Simulation summary

Q: What does rev-vdW-DF2 give for CH2C* dissociation into CH2* and C* on the Al/Ir-terminated IrAl(110) surface?
A: The stretched C–C distance of the dissociating bond in the transition state is 2.19 Å, the magnitude of the imaginary vibrational wavenumber at the saddle point, slab kept rigid is 253 cm^-1, the net QTAIM charge on the adsorbate in the transition state is -1.20 e and the zero-point vibrational energy correction to the forward reaction barrier is -0.07 eV.

Task: estimate the rev-vdW-DF2 result for the dissociation of adsorbed CHCCHCHC to adsorbed CHCCH and CHC on N-terminated ε-TaN(10-11) (remark: the barrier may be far too high, as the path may not begin at the reactant's lowest pose).
Answer: stretched C–C distance of the dissociating bond in the transition state 2.00 Å, magnitude of the imaginary vibrational wavenumber at the saddle point, slab kept rigid 176 cm^-1, net QTAIM charge on the adsorbate in the transition state -1.98 e and zero-point vibrational energy correction to the forward reaction barrier -0.04 eV